Calculated properties

| compound | space group | system | theory | remark | result |
|---|---|---|---|---|---|
| monoclinic ZrO2 | - | C replacing O, charge +2, spin 1, on the O site with 3 Zr at a mean 2.09 Å, about C1 symmetry, nucleus: O with 4 Zr at 2.13 to 2.32 Å, 2.58 Å from the atom with the most spin | r²SCAN on HSE06 geometries | this charge is never the stable one; the ground state is unsure; in a test radical the isotropic part was over 25% off the all-electron value | isotropic ¹⁷O HFCC -12.5 MHz; ¹⁷O dipolar hyperfine coupling T (A∥ = a_iso + 2T) -3.05 MHz |
| α-quartz SiO2 | P3221 | F–F defect pair (F(O)–F(O)), charge +1, spin 1/2, about C1 symmetry, nucleus: O with 2 Si at 1.58 to 1.64 Å, 3.38 Å from the atom with the most spin | r²SCAN on HSE06 geometries | this charge is never the stable one; in a test radical the isotropic part was over 25% off the all-electron value | isotropic ¹⁷O HFCC -61.2 MHz; ¹⁷O dipolar hyperfine coupling T (A∥ = a_iso + 2T) -5.74 MHz |
| monoclinic HfO2 | - | N–N defect pair (N(i)–N(i)), charge -1, spin 1/2, about Ci symmetry, nucleus: O with 4 Hf at 2.13 to 2.35 Å, 2.57 Å from the atom with the most spin, mean of 2 alike | DD-PBE0 on HSE06 geometries | - | isotropic ¹⁷O HFCC -0.61 MHz; ¹⁷O dipolar hyperfine coupling T (A∥ = a_iso + 2T) -0.49 MHz; electric quadrupole interaction constant eQV_zz/h of O-17 0.57 MHz; Voronoi spin population of the atom 0.002 electrons |
| monoclinic ZnGaInO4 | P2/m | vacancy–W defect pair (V(In)–W(In)), Ga and Zn ordered in rows, charge +2, spin 1, on the In site with 6 O at a mean 2.19 Å and the In site with 6 O at a mean 2.19 Å, about C2 symmetry, nucleus: O with 2 Ga at 1.87 to 2.20 Å and 2 Zn at 1.97 Å, 2.94 Å from the atom with the most spin, mean of 2 alike | PBEsol on HSE06 geometries | - | isotropic ¹⁷O HFCC -2.07 MHz; ¹⁷O dipolar hyperfine coupling T (A∥ = a_iso + 2T) -5.22 MHz; Voronoi spin population of the atom 0.062 electrons |
| theta-Al2O3 | - | Al-site vacancy, charge -2, spin 1/2, on the Al site with 4 O at a mean 1.77 Å, about Cs symmetry, nucleus: O with 2 Al at 1.89 to 1.90 Å, with the most spin | r²SCAN on HSE06 geometries | in a test radical the isotropic part was over 25% off the all-electron value | isotropic ¹⁷O HFCC -102 MHz; ¹⁷O dipolar hyperfine coupling T (A∥ = a_iso + 2T) -129 MHz |
| β-Ga2O3 | C2/m | interstitial C, charge +3, spin 1/2, about Cs symmetry, nucleus: O with 1 C at 1.35 Å and 1 Ga at 1.96 Å, 1.35 Å from the atom with the most spin | HSE06 | this charge is never the stable one | isotropic ¹⁷O HFCC -48.8 MHz; ¹⁷O dipolar hyperfine coupling T (A∥ = a_iso + 2T) -11.6 MHz; electric quadrupole interaction constant eQV_zz/h of O-17 -7.20 MHz; asymmetry parameter η 0.83; Voronoi spin population of the atom 0.066 electrons; local s-channel spin population (PAW-sphere projection) 0.005 electrons |
| hafnon (HfSiO4) | - | Al replacing Si, charge +1, spin 1, about C2 symmetry, nucleus: O with 1 Si at 1.63 Å and 2 Hf at 2.13 to 2.27 Å, 2.79 Å from the atom with the most spin, mean of 2 alike | PBEsol on HSE06 geometries | a lower, rearranged state exists; not a gapped ground state in this method | isotropic ¹⁷O HFCC -1.01 MHz; ¹⁷O dipolar hyperfine coupling T (A∥ = a_iso + 2T) -2.42 MHz; electric quadrupole interaction constant eQV_zz/h of O-17 -2.35 MHz; Voronoi spin population of the atom 0.031 electrons |
| rutile SnO2 | P42/mnm | N replacing O, charge 0, spin 1/2, about C2v symmetry, nucleus: O with 3 Sn at 2.05 to 2.08 Å, 3.21 Å from the atom with the most spin, mean of 2 alike | HSE06 | - | isotropic ¹⁷O HFCC 2.28 MHz; ¹⁷O dipolar hyperfine coupling T (A∥ = a_iso + 2T) 0.26 MHz; electric quadrupole interaction constant eQV_zz/h of O-17 6.46 MHz; asymmetry parameter η 0.21; Voronoi spin population of the atom -0.003 electrons; local p-channel spin population (PAW-sphere projection) -0.002 electrons |